r²SCAN+rVV10 run on Y3ZnC3 (yttrium zinc carbide) in Pmma finished: wavelength (dip in reflectance) = 520 nm, reflectance (dip in reflectance) = 28 %
r2SCAN run on LuB12H12 in C2/c finished: hole mass (along a) = 1.7 m_e, hole mass (along b) = 24 m_e